First-principles data

When ordered Hf₀.₅Zr₀.₅O₂ (Pmn2₁, No. 31) is calculated with MACE-MPA-0 (machine-learned potential), the ΔE_mix vs. Pnma HfO₂ and Pnma ZrO₂ is -0.590 meV per atom.